First-principles data

Compound  System  Method  Remark  Result
an isolated pair of neutral Pd and Ta atoms  lowest electronic state found, head-on collision, by centre-of-mass energy  scalar-relativistic r2SCAN  not checked against measurements  minimum interatomic separation R$_{min}$ in a collision at 300 eV 0.947 Å; minimum interatomic separation R$_{min}$ in a collision at 1000 eV 0.721 Å; minimum interatomic separation R$_{min}$ in a collision at 3000 eV 0.531 Å
isolated neutral Be–Au diatomic system  lowest electronic state found, head-on collision, vs. center-of-mass energy  scalar-relativistic PBE0  not checked against measurements  minimum interatomic separation R$_{min}$ in a collision at 1 eV 1.531 Å; minimum interatomic separation R$_{min}$ in a collision at 3 eV 1.443 Å; minimum interatomic separation R$_{min}$ in a collision at 10 eV 1.271 Å; minimum interatomic separation R$_{min}$ in a collision at 30 eV 1.060 Å; minimum interatomic separation R$_{min}$ in a collision at 100 eV 0.817 Å; minimum interatomic separation R$_{min}$ in a collision at 300 eV 0.597 Å
isolated neutral Sc–Y diatomic system  lowest electronic state found, head-on collision, vs. center-of-mass energy  scalar-relativistic Hartree-Fock  not checked against measurements  minimum interatomic separation R$_{min}$ in a collision at 3 eV 2.122 Å; minimum interatomic separation R$_{min}$ in a collision at 10 eV 1.710 Å; minimum interatomic separation R$_{min}$ in a collision at 30 eV 1.398 Å; minimum interatomic separation R$_{min}$ in a collision at 100 eV 1.077 Å; minimum interatomic separation R$_{min}$ in a collision at 300 eV 0.819 Å; minimum interatomic separation R$_{min}$ in a collision at 1000 eV 0.567 Å
isolated neutral O–Re diatomic system  lowest electronic state found, head-on collision, vs. center-of-mass energy  scalar-relativistic ωB97M-V  not checked against measurements  minimum interatomic separation R$_{min}$ in a collision at 300 eV 0.678 Å; minimum interatomic separation R$_{min}$ in a collision at 1000 eV 0.4801 Å; minimum interatomic separation R$_{min}$ in a collision at 3000 eV 0.3264 Å
an isolated pair of neutral Y and Cd atoms  lowest electronic state found, head-on collision, by centre-of-mass energy  scalar-relativistic r2SCAN  not checked against measurements  minimum interatomic separation R$_{min}$ in a collision at 1 eV 2.370 Å; minimum interatomic separation R$_{min}$ in a collision at 3 eV 2.127 Å; minimum interatomic separation R$_{min}$ in a collision at 10 eV 1.803 Å; minimum interatomic separation R$_{min}$ in a collision at 30 eV 1.495 Å; minimum interatomic separation R$_{min}$ in a collision at 100 eV 1.179 Å; minimum interatomic separation R$_{min}$ in a collision at 300 eV 0.927 Å
isolated neutral O–Tl diatomic system  lowest electronic state found, head-on collision, vs. center-of-mass energy  scalar-relativistic LDA  not checked against measurements  minimum interatomic separation R$_{min}$ in a collision at 1000 eV 0.501 Å; minimum interatomic separation R$_{min}$ in a collision at 3000 eV 0.338 Å
Bi + Bi system (two neutral atoms in free space)  lowest electronic state found, head-on collision, vs. center-of-mass energy  scalar-relativistic PBE0  not checked against measurements; lacks spin-orbit coupling, which matters here  minimum interatomic separation R$_{min}$ in a collision at 1 eV 2.143 Å; minimum interatomic separation R$_{min}$ in a collision at 3 eV 2.056 Å; minimum interatomic separation R$_{min}$ in a collision at 10 eV 1.877 Å; minimum interatomic separation R$_{min}$ in a collision at 30 eV 1.644 Å; minimum interatomic separation R$_{min}$ in a collision at 100 eV 1.356 Å
isolated neutral Ne–Au diatomic system  lowest electronic state found, head-on collision, vs. center-of-mass energy  scalar-relativistic Hartree-Fock  not checked against measurements  minimum interatomic separation R$_{min}$ in a collision at 1000 eV 0.529 Å; minimum interatomic separation R$_{min}$ in a collision at 3000 eV 0.3613 Å
an isolated pair of neutral Al and Cd atoms  lowest electronic state found, head-on collision, by centre-of-mass energy  scalar-relativistic PBE0  not checked against measurements  minimum interatomic separation R$_{min}$ in a collision at 1 eV 2.124 Å; minimum interatomic separation R$_{min}$ in a collision at 3 eV 1.901 Å; minimum interatomic separation R$_{min}$ in a collision at 10 eV 1.591 Å; minimum interatomic separation R$_{min}$ in a collision at 30 eV 1.294 Å; minimum interatomic separation R$_{min}$ in a collision at 100 eV 1.011 Å; minimum interatomic separation R$_{min}$ in a collision at 300 eV 0.774 Å
isolated neutral Tc–Ta diatomic system  lowest electronic state found, head-on collision, vs. center-of-mass energy  scalar-relativistic Hartree-Fock  not checked against measurements; lacks spin-orbit coupling, which matters here  minimum interatomic separation R$_{min}$ in a collision at 3 eV 1.837 Å; minimum interatomic separation R$_{min}$ in a collision at 10 eV 1.595 Å; minimum interatomic separation R$_{min}$ in a collision at 30 eV 1.383 Å; minimum interatomic separation R$_{min}$ in a collision at 100 eV 1.151 Å
an isolated pair of neutral Ag and Lu atoms  lowest electronic state found, head-on collision, by centre-of-mass energy  scalar-relativistic r2SCAN  not checked against measurements  minimum interatomic separation R$_{min}$ in a collision at 1000 eV 0.718 Å; minimum interatomic separation R$_{min}$ in a collision at 3000 eV 0.530 Å
isolated neutral H–K diatomic system  lowest electronic state found, head-on collision, vs. center-of-mass energy  scalar-relativistic PBE0  not checked against measurements  minimum interatomic separation R$_{min}$ in a collision at 1 eV 1.418 Å; minimum interatomic separation R$_{min}$ in a collision at 3 eV 1.253 Å; minimum interatomic separation R$_{min}$ in a collision at 10 eV 0.956 Å; minimum interatomic separation R$_{min}$ in a collision at 30 eV 0.674 Å; minimum interatomic separation R$_{min}$ in a collision at 100 eV 0.4428 Å; minimum interatomic separation R$_{min}$ in a collision at 300 eV 0.2658 Å
an isolated pair of neutral Pt atoms  lowest electronic state found, head-on collision, by centre-of-mass energy  scalar-relativistic Hartree-Fock  not checked against measurements  minimum interatomic separation R$_{min}$ in a collision at 300 eV 1.020 Å; minimum interatomic separation R$_{min}$ in a collision at 1000 eV 0.783 Å; minimum interatomic separation R$_{min}$ in a collision at 3000 eV 0.591 Å
isolated neutral C–Mn diatomic system  lowest electronic state found, head-on collision, vs. center-of-mass energy  scalar-relativistic PBE0  not checked against measurements  minimum interatomic separation R$_{min}$ in a collision at 1000 eV 0.3326 Å; minimum interatomic separation R$_{min}$ in a collision at 3000 eV 0.2054 Å
isolated neutral He–Se diatomic system  lowest electronic state found, head-on collision, vs. center-of-mass energy  scalar-relativistic MP2  not checked against measurements  minimum interatomic separation R$_{min}$ in a collision at 1 eV 1.924 Å; minimum interatomic separation R$_{min}$ in a collision at 3 eV 1.345 Å; minimum interatomic separation R$_{min}$ in a collision at 10 eV 1.034 Å; minimum interatomic separation R$_{min}$ in a collision at 30 eV 0.817 Å; minimum interatomic separation R$_{min}$ in a collision at 100 eV 0.592 Å; minimum interatomic separation R$_{min}$ in a collision at 300 eV 0.3942 Å
isolated neutral Te–W diatomic system  lowest electronic state found, head-on collision, vs. center-of-mass energy  scalar-relativistic LDA  not checked against measurements  minimum interatomic separation R$_{min}$ in a collision at 300 eV 0.996 Å; minimum interatomic separation R$_{min}$ in a collision at 1000 eV 0.746 Å; minimum interatomic separation R$_{min}$ in a collision at 3000 eV 0.551 Å
an isolated pair of neutral Se and Tl atoms  lowest electronic state found, head-on collision, by centre-of-mass energy  scalar-relativistic r2SCAN  not checked against measurements; lacks spin-orbit coupling, which matters here  minimum interatomic separation R$_{min}$ in a collision at 1 eV 1.912 Å; minimum interatomic separation R$_{min}$ in a collision at 3 eV 1.833 Å; minimum interatomic separation R$_{min}$ in a collision at 10 eV 1.666 Å; minimum interatomic separation R$_{min}$ in a collision at 30 eV 1.451 Å; minimum interatomic separation R$_{min}$ in a collision at 100 eV 1.184 Å
isolated neutral As–La diatomic system  lowest electronic state found, head-on collision, vs. center-of-mass energy  scalar-relativistic ωB97M-V  not checked against measurements  minimum interatomic separation R$_{min}$ in a collision at 1 eV 1.941 Å; minimum interatomic separation R$_{min}$ in a collision at 3 eV 1.868 Å; minimum interatomic separation R$_{min}$ in a collision at 10 eV 1.707 Å; minimum interatomic separation R$_{min}$ in a collision at 30 eV 1.489 Å; minimum interatomic separation R$_{min}$ in a collision at 100 eV 1.193 Å; minimum interatomic separation R$_{min}$ in a collision at 300 eV 0.921 Å
isolated neutral Kr–In diatomic system  lowest electronic state found, head-on collision, vs. center-of-mass energy  scalar-relativistic r2SCAN  not checked against measurements  minimum interatomic separation R$_{min}$ in a collision at 1000 eV 0.676 Å; minimum interatomic separation R$_{min}$ in a collision at 3000 eV 0.4759 Å
isolated neutral V–Fe diatomic system  lowest electronic state found, head-on collision, vs. center-of-mass energy  scalar-relativistic CCSD(T)  not checked against measurements  minimum interatomic separation R$_{min}$ in a collision at 30 eV 1.082 Å; minimum interatomic separation R$_{min}$ in a collision at 100 eV 0.877 Å; minimum interatomic separation R$_{min}$ in a collision at 300 eV 0.688 Å; minimum interatomic separation R$_{min}$ in a collision at 1000 eV 0.509 Å; minimum interatomic separation R$_{min}$ in a collision at 3000 eV 0.3454 Å
isolated neutral F–Ti diatomic system  lowest electronic state found, head-on collision, vs. center-of-mass energy  scalar-relativistic PBE0  not checked against measurements  minimum interatomic separation R$_{min}$ in a collision at 1 eV 1.295 Å; minimum interatomic separation R$_{min}$ in a collision at 3 eV 1.253 Å; minimum interatomic separation R$_{min}$ in a collision at 10 eV 1.148 Å; minimum interatomic separation R$_{min}$ in a collision at 30 eV 0.981 Å; minimum interatomic separation R$_{min}$ in a collision at 100 eV 0.754 Å; minimum interatomic separation R$_{min}$ in a collision at 300 eV 0.569 Å
isolated neutral Sb–Tl diatomic system  lowest electronic state found, head-on collision, vs. center-of-mass energy  scalar-relativistic CCSD(T)  not checked against measurements; lacks spin-orbit coupling, which matters here  minimum interatomic separation R$_{min}$ in a collision at 1 eV 2.196 Å; minimum interatomic separation R$_{min}$ in a collision at 3 eV 2.042 Å; minimum interatomic separation R$_{min}$ in a collision at 10 eV 1.810 Å; minimum interatomic separation R$_{min}$ in a collision at 30 eV 1.565 Å; minimum interatomic separation R$_{min}$ in a collision at 100 eV 1.287 Å
isolated neutral H–Ag diatomic system  lowest electronic state found, head-on collision, vs. center-of-mass energy  scalar-relativistic MP2  not checked against measurements  minimum interatomic separation R$_{min}$ in a collision at 1 eV 1.109 Å; minimum interatomic separation R$_{min}$ in a collision at 3 eV 1.031 Å; minimum interatomic separation R$_{min}$ in a collision at 10 eV 0.882 Å; minimum interatomic separation R$_{min}$ in a collision at 30 eV 0.704 Å; minimum interatomic separation R$_{min}$ in a collision at 100 eV 0.508 Å; minimum interatomic separation R$_{min}$ in a collision at 300 eV 0.3465 Å
isolated neutral Na–Rh diatomic system  lowest electronic state found, head-on collision, vs. center-of-mass energy  scalar-relativistic Hartree-Fock  not checked against measurements  minimum interatomic separation R$_{min}$ in a collision at 1 eV 2.140 Å; minimum interatomic separation R$_{min}$ in a collision at 3 eV 1.849 Å; minimum interatomic separation R$_{min}$ in a collision at 10 eV 1.522 Å; minimum interatomic separation R$_{min}$ in a collision at 30 eV 1.239 Å; minimum interatomic separation R$_{min}$ in a collision at 100 eV 0.963 Å; minimum interatomic separation R$_{min}$ in a collision at 300 eV 0.715 Å